DFT results

La3MgPt2AuIn2 (Amm2) by r²SCAN => electrons per atom (filled shells, Au 5d) 9.6, band centre from the Fermi level (filled shells, Au 5d) -5.07 eV, electrons per atom (filled shells, In 5s) 1.2, band centre from the Fermi level (filled shells, In 5s) -5.53 eV, electrons per atom (filled shells, In 5p) 2.2, band centre from the Fermi level (filled shells, In 5p) -2.34 eV
BaInSn6 (Amm2) by r²SCAN => interband ε2 (0.5 eV) 138, interband ε2 (0.75 eV) 97, interband ε2 (1 eV) 70, interband ε2 (1.25 eV) 48, interband ε2 (1.5 eV) 35, interband ε2 (2 eV) 23